Computed values

PBEsol predicts that a single Ru adatom at a B step (with a triangular microfacet), with Co in every third site of its edge, of Ru(0001) (remark: functionals disagree on its spin; the added element's arrangement is assumed) has a closest Ru contact distance at the base of the step of 2.46 Å, a net Bader charge at the bottom of the step of -0.07 e and an absolute Hirshfeld spin moment at the foot of the step of 0.00 μ_B.